collision-limit rate theory on CCSD(T)//ωB97X-D3(BJ) run on the gas-phase ligand exchange TaI5 + BH3 → TaHI4 + BH2I (remark: not checked against measurements; no saddle was found, and the real rate may be far lower; one step's saddle wasn't found in DFT) finished: log10 k_∞ at 100 °C (upper limit, k_∞ in cm³ molecule⁻¹ s⁻¹) = -11.7, log10 k_∞ at 200 °C (upper limit, k_∞ in cm³ molecule⁻¹ s⁻¹) = -10.9, log10 k_∞ at 300 °C (upper limit, k_∞ in cm³ molecule⁻¹ s⁻¹) = -10.3, log10 k_∞ at 400 °C (upper limit, k_∞ in cm³ molecule⁻¹ s⁻¹) = -9.9
collision-limit rate theory on r2SCAN-D4//ωB97X-D3(BJ) run on the gas-phase ligand exchange CoCl2 + AlH3 → CoHCl + AlH2Cl (remark: not checked against measurements; no saddle was found, and the real rate may be far lower; the pair may be trapped as a complex) finished: log10 k_∞ at 100 °C (upper limit, k_∞ in cm³ molecule⁻¹ s⁻¹) = -9.4, log10 k_∞ at 200 °C (upper limit, k_∞ in cm³ molecule⁻¹ s⁻¹) = -9.3, log10 k_∞ at 300 °C (upper limit, k_∞ in cm³ molecule⁻¹ s⁻¹) = -9.3, log10 k_∞ at 400 °C (upper limit, k_∞ in cm³ molecule⁻¹ s⁻¹) = -9.3